r²SCAN predicts that ScLaCrGa6 (space group F-43m) has an average DOS within approximately ±0.2 eV of the Fermi level of 0.391 states/eV per atom, a spin polarisation near the Fermi level of 7.08 % and a maximum site-projected spin moment of 2.825 μB.

r²SCAN gives Ta3Mo3N4 (space group P4mm) (+0.5% uniaxial strain along [110]) an average DOS within approximately ±0.2 eV of the Fermi level of 0.309 states/eV per atom, a strain energy of 0.559 meV/atom and a uniaxial normal stress (compression negative) of 3.055 GPa.

rVV10 gives FeCoPtNi (space group Pmmm) an average DOS within approximately ±0.2 eV of the Fermi level of 0.665 states/eV per atom, an avg. Fermi velocity vF of 3.565 10⁵ m/s, a spin polarisation near the Fermi level of -46.14 % and a maximum site-projected spin moment of 2.862 μB.

PBE gives Ru3Pt (space group Pmm2) (+1.6% [010] uniaxial strain) an average DOS within approximately ±0.2 eV of the Fermi level of 1.094 states/eV per atom and an avg. Fermi velocity vF of 3.912 10⁵ m/s.

rSCAN gives Si2CGe (space group Cm) (-1% biaxial strain in the (010) plane) (remark: doubtful: the k-mesh, or the interpolation on it, may be too coarse) an average DOS within approximately ±0.2 eV of the Fermi level of 0.123 states/eV per atom.

LAK predicts that Hf2V3N5 (space group R-3m) has an average DOS within approximately ±0.2 eV of the Fermi level of 0.632 states/eV per atom.

rev-vdW-DF2 predicts that PdPtS2 (space group R3m) has an average DOS within approximately ±0.2 eV of the Fermi level of 0.553 states/eV per atom and an avg. Fermi velocity vF of 5.744 10⁵ m/s.

r²SCAN predicts that Sr2MnCoO6 (space group Fm-3m) has an average DOS within approximately ±0.2 eV of the Fermi level of 0.450 states/eV per atom, a spin polarisation near the Fermi level of -46.63 % and a maximum site-projected spin moment of 2.998 μB.